- aeschynite-type YCrWO6 (0 0 1), a half layer of YO2 termination above O, from the bulk band edges: r2SCAN+U electron affinity (EA) 3.27 eV
- NiSbF (Pmmn), (010) surface, ending in half a plane of NiSbF over NiSbF: r²SCAN azimuthally averaged tensile surface stress -2.0 N/m
- Si2(CN2)N2 (Aea2), Ta on C's site: DD-RSH-CAM (remark: further charges may be stable) charge-state transition level (+1/0) referenced to the VBM 4.23 eV, donor ionization energy (+1/0) 3.23 eV, acceptor ionization energy (0/−1) 4.28 eV, charge-state transition level (0/−1) under the CBM 3.18 eV, charge-state transition level (−1/−3) referenced to the VBM 5.32 eV, charge-state transition level (−1/−3) under the CBM 2.14 eV
- β-MgMoO4 (0 1 0), 2 O (out of 6 O) termination above Mg, a half layer of Mo, 4 O (out of 6 O) and Mg2Mo2O4: r²SCAN surface relaxation Δz of the outer O atoms (relative to the slab center, outward positive) 0.05 Å